Simulation summary

Within LDA, the polar o-phase of Hf0.5Zr0.5O2 (Pca2₁) (clamped to the polar phase's (011) plane at +3% biaxial strain, in its own lowest orientation, one quasi-random Hf16Zr16O64 cell) (remark: not checked against measurements) is found to have an energy relative to the polar Pca21 film of 0.0 meV per formula unit.
Within r2SCAN, indium-doped ZrO2, antipolar orthorhombic phase (Pbca), 6.25% of cation sites doped, 1.56% of oxygen sites vacant as compensation (clamped to the polar phase's (111) plane at +2% biaxial strain, in its own lowest orientation, one quasi-random Zr30In2O63 cell) (remark: not checked against measurements) is found to have an energy relative to the polar Pca21 film of 3.2 meV per formula unit.
Pca2₁ ZrO2 with 12.5% Gd on cation sites, compensated by vacancies on 3.12% of O sites (clamped to the polar phase's (001) plane at 0% biaxial strain, in its own lowest orientation, one quasi-random Zr28Gd4O62 cell) was studied in r2SCAN (remark: not checked against measurements; a more distorted form of the stress-free polar phase is lower), where its energy relative to the polar Pca21 film equals 0.0 meV per formula unit.
Within HSE06 on r²SCAN+rVV10 geometries, In-doped monoclinic HfO2 (P21/c) with In on 6.25% of cation sites and charge-compensating vacancies on 1.56% of O sites (clamped to the polar phase's (111) plane at +2% biaxial strain, in its own lowest orientation, one quasi-random Hf30In2O63 cell) (remark: not checked against measurements) is found to have an energy relative to the polar Pca21 film of -1.0 meV per formula unit.
Within HSE06 on r²SCAN+rVV10 geometries, Y-doped tetragonal (P42/nmc) ZrO2 with Y on 12.5% of cation sites and compensating vacancies on 3.12% of O sites (clamped to the polar phase's (111) plane at +2% biaxial strain, in its own lowest orientation, one quasi-random Zr28Y4O62 cell) (remark: the same calculation in r2SCAN+rVV10 missed its lab check; the polar phase is strongly distorted; a more distorted form of the stress-free polar phase is lower; the tetragonal cell is distorted, and is tetragonal only on average) is found to have an energy relative to the polar Pca21 film of -32.9 meV per formula unit.
Within r2SCAN, monoclinic (P21/c) HfO2 with Gd on 6.25% of the cation sites and compensating vacancies on 1.56% of the O sites (clamped to the polar phase's (001) plane at -1% biaxial strain, in its own lowest orientation, one quasi-random Hf30Gd2O63 cell) (remark: not checked against measurements) is found to have an energy relative to the polar Pca21 film of -32.3 meV per formula unit.
Lu-doped tetragonal (P42/nmc) HfO2 with Lu on 6.25% of cation sites and compensating vacancies on 1.56% of O sites (clamped to the polar phase's (111) plane at 0% biaxial strain, in its own lowest orientation, one quasi-random Hf30Lu2O63 cell) was studied in PBEsol (remark: the same calculation in r2SCAN+rVV10 missed its lab check), where its energy relative to the polar Pca21 film equals 42.4 meV per formula unit.
tetragonal (P42/nmc) HfO2 co-doped with 6.25 at.% La and 6.25 at.% Nb (cation basis) (clamped to the polar phase's (001) plane at 0% biaxial strain, in its own lowest orientation, one quasi-random Hf28La2Nb2O64 cell) was studied in HSE06 on r²SCAN+rVV10 geometries (remark: the same calculation in r2SCAN+rVV10 missed its lab check; the tetragonal cell is distorted, and is tetragonal only on average), where its energy relative to the polar Pca21 film equals 34.5 meV per formula unit.
yttrium-doped HfO2, antipolar orthorhombic phase (Pbca), 6.25% of cation sites doped, 1.56% of oxygen sites vacant as compensation (clamped to the polar phase's (001) plane at +1% biaxial strain, in its own lowest orientation, one quasi-random Hf30Y2O63 cell) was studied in PBEsol (remark: not checked against measurements), where its energy relative to the polar Pca21 film equals -13.7 meV per formula unit.
Within r2SCAN, Er-doped tetragonal (P42/nmc) Hf0.5Zr0.5O2 with Er on 6.25% of cation sites and compensating vacancies on 1.56% of O sites (clamped to the polar phase's (111) plane at 0% biaxial strain, in its own lowest orientation, one quasi-random Hf15Zr15Er2O63 cell) (remark: the same calculation in r2SCAN+rVV10 missed its lab check) is found to have an energy relative to the polar Pca21 film of 26.9 meV per formula unit.
tetragonal (P42/nmc) ZrO2 with Er on 6.25% of the cation sites and compensating vacancies on 1.56% of the O sites (clamped to the polar phase's (111) plane at +2% biaxial strain, in its own lowest orientation, one quasi-random Zr30Er2O63 cell) was studied in PBEsol (remark: the same calculation in r2SCAN+rVV10 missed its lab check; the tetragonal cell is distorted, and is tetragonal only on average), where its energy relative to the polar Pca21 film equals -9.6 meV per formula unit.
tetragonal (P42/nmc) Hf0.5Zr0.5O2 with Ba on 3.12% of the cation sites and compensating vacancies on 1.56% of the O sites (clamped to the polar phase's (001) plane at +2% biaxial strain, in its own lowest orientation, one quasi-random Zr16Hf15BaO63 cell) was studied in LDA (remark: the same calculation in r2SCAN+rVV10 missed its lab check; the tetragonal cell is distorted, and is tetragonal only on average), where its energy relative to the polar Pca21 film equals 55.6 meV per formula unit.
tetragonal (P42/nmc) HfO2 with Gd on 12.5% of the cation sites and compensating vacancies on 3.12% of the O sites (clamped to the polar phase's (001) plane at 0% biaxial strain, in its own lowest orientation, one quasi-random Hf28Gd4O62 cell) was studied in HSE06 on r²SCAN+rVV10 geometries (remark: the same calculation in r2SCAN+rVV10 missed its lab check; the tetragonal cell is distorted, and is tetragonal only on average), where its energy relative to the polar Pca21 film equals 0.2 meV per formula unit.
Sr-doped tetragonal (P42/nmc) HfO2 with Sr on 6.25% of cation sites and compensating vacancies on 3.12% of O sites (clamped to the polar phase's (111) plane at 0% biaxial strain, in its own lowest orientation, one quasi-random Hf30Sr2O62 cell) was studied in HSE06 on r²SCAN+rVV10 geometries (remark: the same calculation in r2SCAN+rVV10 missed its lab check; the tetragonal cell is distorted, and is tetragonal only on average), where its energy relative to the polar Pca21 film equals -20.8 meV per formula unit.
La-doped tetragonal (P42/nmc) HfO2 with La on 6.25% of cation sites and compensating vacancies on 1.56% of O sites (clamped to the polar phase's (111) plane at -2% biaxial strain, in its own lowest orientation, one quasi-random Hf30La2O63 cell) was studied in LDA (remark: the same calculation in r2SCAN+rVV10 missed its lab check; the tetragonal cell is distorted, and is tetragonal only on average), where its energy relative to the polar Pca21 film equals 0.3 meV per formula unit.
tetragonal (P42/nmc) ZrO2 with Al on 12.5% of the cation sites and compensating vacancies on 3.12% of the O sites (clamped to the polar phase's (001) plane at -2% biaxial strain, in its own lowest orientation, one quasi-random Zr28Al4O62 cell) was studied in PBEsol (remark: the same calculation in r2SCAN+rVV10 missed its lab check; the polar phase is strongly distorted; the tetragonal cell is distorted, and is tetragonal only on average), where its energy relative to the polar Pca21 film equals -32.2 meV per formula unit.